First-principles data

DFT (PBEsol) run on CoNi4Si10 (Immm), under biaxial strain of +2.4% in the (001) plane finished: N(E) within ~0.4 eV of EF = 0.245 states/eV per atom, mean biaxial stress (tension positive) = 6.232 GPa
r2SCAN meta-GGA run on Ti7C2N5 (C2/m), C2/m site ordering, fraction of unlike pairs = 43% finished: N(E) within ~0.4 eV of EF = 0.331 states/eV per atom
r2SCAN meta-GGA run on ordered Na0.5Li0.5Mn2S4 (F-43m), under 15 GPa pressure finished: N(E) within ~0.4 eV of EF = 0.368 states/eV per atom, spin polarisation of the electronic states near the Fermi level = -74.81 %, maximum local spin moment = 2.523 Bohr magnetons
r2SCAN meta-GGA run on Hf3Si3C4Ge2 (P3m1) finished: N(E) within ~0.4 eV of EF = 0.261 states/eV per atom
DFT (PBE) run on SrV2C2 (P4mm), spins alternating (100) planes finished: N(E) within ~0.4 eV of EF = 0.733 states/eV per atom, maximum local spin moment = 0.000 Bohr magnetons, ΔE with respect to the FM-initialized state = 2.45 meV per V atom
DFT (PBE) run on Al3B3N5As (Amm2) (remark: doubtful) finished: N(E) within ~0.4 eV of EF = 0.217 states/eV per atom
r2SCAN meta-GGA run on Hf2Al3C4 (P6_3/mmc), shear strain of +1.8% between the [0001] and [1-100] directions finished: N(E) within ~0.4 eV of EF = 0.094 states/eV per atom, E_strain = 2.120 meV atom⁻¹, shear stress = 3.240 GPa
PBE+rVV10L run on TaWMo2Si8 (Cmm2), under 6 GPa pressure finished: N(E) within ~0.4 eV of EF = 0.234 states/eV per atom
DFT (PBEsol) run on VCoSi (Pnma), +1.12% shear strain between [001] and [010] finished: N(E) within ~0.4 eV of EF = 0.745 states/eV per atom, E_strain = 0.599 meV atom⁻¹, shear stress = 1.466 GPa
DFT (PBE) run on WAl4 (Cm), -0.5% uniaxial strain along [001] finished: N(E) within ~0.4 eV of EF = 0.279 states/eV per atom
PBE+D3(BJ) run on TaW3S6Te2 (P-6m2), +3% biaxial strain in the (0001) plane, other dimensions held (remark: doubtful) finished: N(E) within ~0.4 eV of EF = 0.249 states/eV per atom
DFT (PBEsol) run on ZrPtSi (P4/nmm) finished: N(E) within ~0.4 eV of EF = 0.657 states/eV per atom, relative energy E_rel (reference: F-43m ordering) = 546.3 meV atom⁻¹
DFT (PBEsol) run on Fe9PtSn2 (Cmmm), uniaxial strain ∥ [100]: +3.6%, transverse dimensions constant finished: N(E) within ~0.4 eV of EF = 0.887 states/eV per atom, spin polarisation of the electronic states near the Fermi level = -42.27 %, maximum local spin moment = 2.443 Bohr magnetons, tension-positive uniaxial stress = 8.609 GPa
DFT (PBE) run on TiTa2V5C4 (P3m1), -4.5% (0001) biaxial strain, out-of-plane dimension fixed finished: N(E) within ~0.4 eV of EF = 0.553 states/eV per atom, E_strain = 92.01 meV atom⁻¹, mean biaxial stress (tension positive) = -30.53 GPa
r2SCAN meta-GGA run on LiMn2O3 (C2/c) (remark: not the ground state) finished: N(E) within ~0.4 eV of EF = 0.262 states/eV per atom, spin polarisation of the electronic states near the Fermi level = 81.74 %, maximum local spin moment = 3.956 Bohr magnetons
r²SCAN+rVV10 run on WZr2SnTe8 (Pm), under 4 GPa pressure finished: N(E) within ~0.4 eV of EF = 0.430 states/eV per atom
DFT-LDA run on TaW2MoSe8 (Pmm2), under biaxial strain of +1% in the (010) plane (remark: doubtful) finished: N(E) within ~0.4 eV of EF = 0.256 states/eV per atom
MS2 run on In3Ga3Sb2As4 (Pm) (remark: doubtful) finished: N(E) within ~0.4 eV of EF = 0.036 states/eV per atom
MS2 run on HfZrN2 (P-6m2), P-6m2 order with 17% unlike pairs (remark: doubtful: the k-mesh, or the interpolation on it, may be too coarse) finished: N(E) within ~0.4 eV of EF = 0.256 states/eV per atom
r2SCAN meta-GGA run on NbTi3O8 (Pmm2), +4.5% biaxial strain in the (100) plane, other dimensions held finished: N(E) within ~0.4 eV of EF = 0.565 states/eV per atom, E_strain = 56.29 meV atom⁻¹, mean biaxial stress (tension positive) = 10.71 GPa
DFT (PBE) run on HfMo2N3 (C2/m) finished: N(E) within ~0.4 eV of EF = 0.369 states/eV per atom
DFT (PBEsol) run on Pd3Ni4 (R-3m), magnetic ordering: ferromagnetic finished: N(E) within ~0.4 eV of EF = 1.480 states/eV per atom, spin polarisation of the electronic states near the Fermi level = -57.57 %, maximum local spin moment = 0.769 Bohr magnetons
PBEsol+U run on WTi3O8 (Cm), -2.4% (001) biaxial strain, out-of-plane dimension fixed finished: N(E) within ~0.4 eV of EF = 0.185 states/eV per atom
r2SCAN meta-GGA run on ordered Hf0.5Ti0.5NbO4 (Pm), under uniaxial strain of -2.4% in the [100] direction finished: N(E) within ~0.4 eV of EF = 0.445 states/eV per atom, E_strain = 2.956 meV atom⁻¹, tension-positive uniaxial stress = -3.062 GPa
DFT-LDA run on Ti3VO8 (P-4m2), uniaxial strain ∥ [001]: +3%, transverse dimensions constant (remark: doubtful: the average over energy may be far from the value at the Fermi level itself, and can even change the other way) finished: N(E) within ~0.4 eV of EF = 0.247 states/eV per atom, spin polarisation of the electronic states near the Fermi level = 86.56 %
DFT (PBEsol) run on TaNb5N6 (P-6m2) finished: N(E) within ~0.4 eV of EF = 0.144 states/eV per atom
RPBE run on KBa2Nb3O9 (P-3m1) finished: N(E) within ~0.4 eV of EF = 0.204 states/eV per atom
r2SCAN meta-GGA run on TaRuS4 (P2_1/c), under 15 GPa pressure finished: N(E) within ~0.4 eV of EF = 0.392 states/eV per atom
r²SCAN+rVV10 run on Ti8CN3 (C222), at 8 GPa finished: N(E) within ~0.4 eV of EF = 0.444 states/eV per atom
DFT-LDA run on ordered Ta0.5Nb0.5N (P3m1), under 20 GPa pressure finished: N(E) within ~0.4 eV of EF = 0.298 states/eV per atom
r²SCAN+D3(BJ) run on ordered W0.5Mo0.5PI (Pmc2_1), uniaxial strain ∥ [001]: +2%, transverse dimensions constant finished: N(E) within ~0.4 eV of EF = 0.550 states/eV per atom, E_strain = 3.850 meV atom⁻¹, tension-positive uniaxial stress = 2.896 GPa
r2SCAN meta-GGA run on ordered Ta0.5Nb0.5C (P-6m2), P-6m2 site ordering, fraction of unlike pairs = 100% (remark: doubtful) finished: N(E) within ~0.4 eV of EF = 0.427 states/eV per atom